Formula  Space group  Method  Magnetic moment [μ_B/atom]  measured
EuRhIn2  Cmcm  DFT-r2SCAN  1.73  -
Na₃Cr₂ZrTe₆  C2/m  r²SCAN+rVV10  0.58  -
CaTc₂F₁₁  I4/mcm  DFT-r2SCAN  0.36  -
hexagonal close-packed Y  -  DFT-r2SCAN  0.69  -
LiSr₂PuSe₄  P2/m  r²SCAN+rVV10  0.00  -
YFe₄Ni₈  I4/mmm  DFT-r2SCAN  1.27  -
NaCePd2In4  Amm2  DFT-r2SCAN  0.14  -
Sc4Ni2PtAu  R-3m  DFT-r2SCAN  0.00  -
CrCo5  Amm2  DFT-r2SCAN  0.95  -
KBiMnBr₆  P3̄1c  r²SCAN+U+rVV10  0.00  -
Eu2SiO4  Pnma  DFT-r2SCAN  2.00  saturation moment per atom 1.86 μB (orthorhombic, single crystal, 0 K)
LiAgTcCl₆  P3̄1c  DFT-r2SCAN  0.00  -
K4AcPu3O12  C2/m  r²SCAN+U  0.35  -
Co8RuSe8  Fm-3m  DFT-r2SCAN  0.00  -
Pd₁₂Pt₃Au  P4/mmm  DFT-r2SCAN  0.34  -
V₂RhGa  Pmmn  DFT-r2SCAN  0.00  -
MgIrF₆  P312  DFT-r2SCAN  0.00  -
Ni₃PaO₆  R3  r²SCAN+U  0.00  -
TaV₃Se₈  R3̄m  r²SCAN+rVV10  0.34  -
HTB-FeF₃  -  r²SCAN+U  0.00  -
K3Y3NpS8  R-3m  r²SCAN+rVV10  0.00  -
Y₂TaPt₄Ga₃  P4̄m2  DFT-r2SCAN  0.06  -
Ti2AuGa  P4/mmm  DFT-r2SCAN  0.00  -
Sr₁₁Ga₄Sn₃  Fm3̄m  DFT-r2SCAN  0.00  -